Simulation summary

GaZn8Ge7N16 (P1) by DFT-r2SCAN => magnetic moment 0.00 Bohr magnetons per atom
Mg12TeS11 (Pmmm) by DFT-r2SCAN => volume 18.4 Å^3/atom
AlCu4Sr (Cmmm), (100) facet by DFT-r2SCAN => vacuum work function 3.55 eV
Ag2SiTe2Se (Cmc21) by r2SCAN+rVV10 => D_calc 5.74 g/cm^3, formation energy with respect to competing phases 69 meV per atom, cohesive energy 3.26 eV atom⁻¹